DFT results

Q: What does DFT (r2SCAN) give for a Zn atom (bonded to 4 O; 3.08 Å from the defect) at an O vacancy holding one H (charge +1; as H on metal; the missing O was bonded to 1 Ga and 3 Zn; nearest metals Ga at 1.8 Å, Zn at 1.9 Å, Zn at 2.9 Å, Zn at 3.1 Å and Ga at 3.3 Å) in melt-quenched amorphous InGaZnO4 (quench rate 3 K/ps) (remark: such values missed their lab check; a learned potential made the glass; includes a lasting rearrangement of the glass)?
A: The quadrupole coupling C_Q of ⁶⁷Zn is -22.2 MHz and the field-gradient asymmetry η is 0.63.